Relaxed structures from a DFT study of the reaction MoF5* → MoF4* + F* on Si-terminated tetragonal MoSi2(112) precovered with 5.6 I per nm²

They can include metastable forms and reference structures, such as a clean host or a free molecule. Learned potentials proposed many of the starting structures, and made any amorphous part.

A slab (I7Mo24Si60), relaxed in rev-vdW-DF2 with the first 48 atoms held:
91
Lattice="12.8556 0 0 -3.222 9.6417 0 0 0 25" pbc="T T F"
Si 3.178 3.18 6
Si 9.606 3.18 6
Si -0.039 6.394 6
Si 6.389 6.394 6
Si 3.172 9.608 6
Si 9.6 9.608 6
Si 5.609 2.397 6.673
Si 12.036 2.397 6.673
Si 2.392 5.611 6.673
Si 8.82 5.611 6.673
Si -0.825 8.825 6.673
Si 5.603 8.825 6.673
Mo 1.581 1.583 7.321
Mo 8.009 1.583 7.321
Mo 4.793 4.797 7.321
Mo 11.22 4.797 7.321
Mo 1.576 8.011 7.321
Mo 8.004 8.011 7.321
Si 3.982 0.769 7.968
Si 10.41 0.769 7.968
Si 0.765 3.983 7.968
Si 7.193 3.983 7.968
Si 3.977 7.197 7.968
Si 10.404 7.197 7.968
Si 3.196 3.199 8.641
Si 9.624 3.199 8.641
Si -0.02 6.413 8.641
Si 6.407 6.413 8.641
Si 3.191 9.627 8.641
Si 9.619 9.627 8.641
Mo 5.597 2.385 9.289
Mo 12.024 2.385 9.289
Mo 2.38 5.599 9.289
Mo 8.808 5.599 9.289
Mo -0.836 8.813 9.289
Mo 5.591 8.813 9.289
Si 1.57 1.571 9.937
Si 7.997 1.571 9.937
Si 4.781 4.785 9.937
Si 11.209 4.785 9.937
Si 1.564 7.999 9.937
Si 7.992 7.999 9.937
Si 4 0.787 10.609
Si 10.428 0.787 10.609
Si 0.784 4.001 10.609
Si 7.212 4.001 10.609
Si 3.995 7.215 10.609
Si 10.423 7.215 10.609
Mo 9.626 3.165 11.238
Mo 3.186 3.174 11.286
Mo -0.014 6.393 11.273
Mo 6.417 6.42 11.285
Mo 3.171 9.631 11.265
Mo 9.594 9.628 11.255
Si -0.866 8.842 11.84
Si 5.588 8.849 11.835
Si 5.616 2.402 11.863
Si 11.988 2.427 11.85
Si 2.39 5.602 11.869
Si 8.839 5.604 11.862
Si 1.704 1.533 12.642
Si 8.014 1.567 12.684
Si 4.834 4.792 12.74
Si 11.235 4.766 12.745
Si 1.602 7.994 12.728
Si 8.067 8.017 12.661
Mo 7.263 3.991 13.113
Mo 4.009 7.217 13.117
Mo 10.445 7.199 13.14
Mo 0.829 4.016 13.24
Mo 4.044 0.806 13.256
Mo 10.399 0.791 13.276
Si 9.629 3.154 13.789
Si 0.035 6.291 13.837
Si 3.268 3.166 13.855
Si 6.504 6.244 13.893
Si 3.229 9.542 13.856
Si -0.22 1.726 14.061
Si -0.57 8.504 14.248
Si 5.857 8.48 14.259
Si 6.004 2.265 14.444
Si 9.17 5.414 14.492
Si 2.771 5.493 14.456
Si 9.467 9.08 14.487
I 0.164 3.299 16.034
I 9.367 0.647 16.073
I 3.525 0.159 16.184
I 5.9 2.688 16.936
I 9.306 4.974 16.979
I 2.803 5.828 16.951
I 9.387 8.842 17.013
